Simulation summary

SevenNet-l3i5+D3(BJ) (machine-learned potential) predicts that yttrium niobate (YNbO4) in P2/c, No. 13 has an elastic Debye temperature of 482.6 K.

DFT (PBEsol) predicts that Na2InAlSe4 in I-4 has an elastic Debye temperature of 160.9 K.